First-principles data

Cu2GeO3 in #9
functional: HSE
computed minimum direct band gap: 1.71 eV
computed SOC-corrected band gap: 1.53 eV